r2SCAN+rVV10 run on K5V3F20 in P-1 finished: volumetric mass density = 2.94 g/cm³, cohesive energy of the solid = 4.40 eV/atom